{"formula": "Pt₂YBa(1 1 0)", "sg": "#123", "case": "thickness t = 10.1 Å", "xc": "HSE06", "E_vac − EF [eV]": 2.43}
{"formula": "InZnNiPd(1 1 0)", "sg": "#216", "case": "thickness t = 4.3 Å", "xc": "GAM", "electronic DOS in a window of about ±0.2 eV centered on the Fermi energy [states/eV per atom]": 0.535}
{"formula": "BaPtZn", "sg": "P-6m2", "case": "(11-20) surface, 17.5 Å film", "xc": "r²SCAN", "surface energy [J m⁻²]": 0.74}
{"formula": "lead zirconium oxide", "sg": "#55", "case": "Ti substituting for Zr, 1 in every 8 substituted", "xc": "r2SCAN+rVV10", "remark": "doubtful: it includes the strain energy of another functional's geometry", "energy of substitution [eV]": 1.11}
{"formula": "SrRuIrGa2", "sg": "I-4m2", "case": "(100) surface, 10.6 Å film", "xc": "HSE03", "E_vac − EF [eV]": 3.91}
{"formula": "ordered In₀.₄Ga₀.₆As₀.₈Sb₀.₂(1 0 0)", "sg": "#119", "case": "thickness t = 6.3 Å", "xc": "PBEsol", "surface energy [J m⁻²]": 0.60}
{"formula": "Al₂Ga₅As₄Sb₃", "sg": "#8", "case": "S substituting for As (site 4 of 4), 1 in every 12 substituted", "xc": "HSE06", "calculated electronic gap between occupied and empty levels [eV]": 0.000}
{"formula": "Zr₂HfPb₃O₉", "sg": "#156", "case": "Sn substituting for Pb (site 3 of 3), 1 in every 9 substituted", "xc": "DSH", "calculated max. energy gap near EF [eV]": 4.218, "calculated electronic gap between occupied and empty levels [eV]": 4.218}
{"formula": "Cs4PdPtNi2H12", "sg": "C2/m", "xc": "PET-OMat-S (machine-learned potential)", "Hill-averaged shear modulus GH [GPa]": 11.27, "Hill-averaged Young's modulus [GPa]": 29.11, "highest phonon frequency at q = 0 for the cell used in the calculation [cm-1]": 1533, "Cs₂PdNiH₆–Cs₂PtNiH₆ mixing energy (P-3m1 endmembers as reference) [meV per atom]": 3.518, "Poisson's ratio νH in the Hill approximation": 0.292, "isotropic aggregate VP [km s⁻¹]": 2.882}
{"formula": "TiGeN₂O", "sg": "#9", "xc": "r²SCAN", "heat of formation [eV per atom]": -1.32}
{"formula": "ordered AlTeCl₀.₅I₀.₅", "sg": "#8", "case": "Si substituting for Al (next to 1 Cl), 1 in every 12 substituted", "xc": "HSE06+D3(BJ)", "remark": "doubtful: it includes the strain energy of another functional's geometry", "energy of substitution [eV]": 2.47}
{"formula": "Al₃Ga₂PtSc₃", "sg": "#189", "case": "neutral native Al interstitial, 27-atom simulation cell, with respect to the elemental phases", "xc": "HSE06", "remark": "doubtful: it includes the strain energy of another functional's geometry", "formation enthalpy [eV]": 4.14}
{"formula": "hcp cobalt metal", "case": "substitutional As dopant, 1 in every 36 substituted", "xc": "SOGGA", "remark": "doubtful", "net magnetic moment of the simulation cell (spin only) [Bohr magnetons]": 54.9}
{"formula": "tetragonal silver tantalate(1 0 1)", "case": "thickness t = 8.0 Å", "xc": "HSE06", "calculated energy band gap [eV]": 3.68}
{"formula": "InK₄Br₅(0 0 1)", "sg": "#87", "case": "thickness t = 13.1 Å", "xc": "r2SCAN+D4", "electron affinity χ [eV]": 1.24}
{"formula": "ordered Cd₀.₈Zn₀.₂S₀.₈Se₀.₂", "sg": "#8", "xc": "r²SCAN", "cell length a [Å]": 7.140, "length of lattice vector b [Å]": 4.123, "c-axis lattice parameter [Å]": 17.04}
{"formula": "BiNiLaBaO₆", "sg": "#8", "case": "Ge substituting for Bi, 1 in every 4 substituted", "xc": "PBEsol", "remark": "doubtful: the cells may be in different spin or electronic states, so their differences needn't come from the stated change", "energy of substitution [eV]": -1.80}
{"formula": "Rb3LuP2O8", "sg": "P-3m1", "xc": "DD-RSH-CAM", "calculated max. energy gap near EF [eV]": 9.119, "calculated electronic gap between occupied and empty levels [eV]": 9.119}
{"formula": "Al₈Mg₃Ca", "sg": "#156", "case": "Sn substituting for Al (site 4 of 4), 1 in every 24 substituted", "xc": "r2SCAN+SOC", "remark": "doubtful: it includes the strain energy of another functional's geometry", "energy of substitution [eV]": 0.39}
{"formula": "PdNi2Ge2", "sg": "P1", "case": "In substituting for Pd (12-fold site), 1 in 6", "xc": "HSE06", "electronic DOS in a window of about ±0.4 eV centered on the Fermi energy [states/eV per atom]": 0.294}
{"formula": "In4GaBAs6", "sg": "P1", "case": "neutral In vacancy (site 3 of 4), 36-atom cell, from the pure elements", "xc": "r²SCAN", "formation enthalpy [eV]": 3.04}
{"formula": "Sn₂Ge₅Se₂Te₅", "sg": "#8", "case": "Sb substituting for Se (next to 6 Ge), 1 in every 6 substituted", "xc": "MS2", "remark": "doubtful: it includes the strain energy of another functional's geometry", "energy of substitution [eV]": 0.87}
{"formula": "Al₃CuPd₂(11-20)", "sg": "#164", "case": "thickness t = 6.4 Å", "xc": "PBEsol", "electronic DOS in a window of about ±0.2 eV centered on the Fermi energy [states/eV per atom]": 0.390}
{"formula": "Rh₂CeGe₂(1 0 0)", "sg": "#139", "case": "thickness t = 4.1 Å", "xc": "EV93", "remark": "doubtful", "DOS spin polarization near EF [%]": 65.91, "maximum local spin moment [Bohr magnetons]": 0.576}
{"formula": "Sn₂NbHfS₈", "sg": "#6", "xc": "r2SCAN+D3(BJ)", "mean interlayer distance [Å]": 5.873}
{"formula": "δ-elemental chromium", "case": "substitutional Sb dopant (14-fold site), 1 in every 32 substituted", "xc": "HSE06", "electronic DOS in a window of about ±0.4 eV centered on the Fermi energy [states/eV per atom]": 0.458}
{"formula": "WNbTaHfC₄", "sg": "#8", "xc": "vdW-DF-cx", "electronic DOS in a window of about ±0.4 eV centered on the Fermi energy [states/eV per atom]": 0.316, "HfNb₂WC₄–HfTa₂WC₄ mixing energy (Cm endmembers as reference) [meV per atom]": -1.409}
{"formula": "SnSi₅", "sg": "#156", "case": "Al substituting for Si (site 1 of 10), 1 in every 30 substituted", "xc": "LAK", "remark": "doubtful: it includes the strain energy of another functional's geometry", "energy of substitution [eV]": 0.32}
{"formula": "ordered Ta₀.₅Nb₀.₅", "sg": "#227", "xc": "rev-vdW-DF2", "electronic DOS in a window of about ±0.4 eV centered on the Fermi energy [states/eV per atom]": 1.417}
{"formula": "GaFe₃Ta₂(10-10)", "sg": "#194", "case": "thickness t = 4.2 Å", "xc": "r²SCAN", "calculated energy band gap [eV]": 0.00}
{"formula": "CsGeBiBr6", "sg": "P312", "case": "Se substituting for Br, 1 in 18", "xc": "B3PW91", "calculated max. energy gap near EF [eV]": 2.019, "calculated electronic gap between occupied and empty levels [eV]": 1.444, "net magnetic moment of the simulation cell (spin only) [Bohr magnetons]": 1, "maximum local spin moment [Bohr magnetons]": 0.244}
{"formula": "PtTiSTe₃", "sg": "#156", "case": "neutral Te-site vacancy (site 2 of 3), 24-atom supercell", "xc": "HSE06+D3(BJ)", "electronic DOS in a window of about ±0.4 eV centered on the Fermi energy [states/eV per atom]": 0.311, "DOS spin polarization near EF [%]": 34.64, "net magnetic moment of the simulation cell (spin only) [Bohr magnetons]": 0.544, "maximum local spin moment [Bohr magnetons]": 0.421}